First-principles data

1. alpha-quartz silicon dioxide, B replacing Si neighboring P replacing Si, charge -1, spin 1/2, about C1 symmetry, nucleus: P with 4 O at 1.60 to 1.75 Å, part of the defect and with the most spin: hybrid DFT (HSE06) (remark: this charge is never the stable one; the isotropic part lacks core polarization) principal ³¹P hyperfine value (smallest in size) 2957 MHz, principal ³¹P hyperfine value (middle in size) 2998 MHz, principal ³¹P hyperfine value (largest in size) 3371 MHz
2. GaP (gallium(III) phosphide), gallium–phosphorus divacancy, charge -3, spin 1/2, about Cs symmetry, nucleus: P with 4 Ga at 2.34 to 2.42 Å, 5.77 Å from the atom with the most spin, mean of 2 alike: hybrid DFT (HSE06) (remark: the isotropic part lacks core polarization) principal ³¹P hyperfine value (smallest in size) 113 MHz, principal ³¹P hyperfine value (middle in size) 115 MHz, principal ³¹P hyperfine value (largest in size) 144 MHz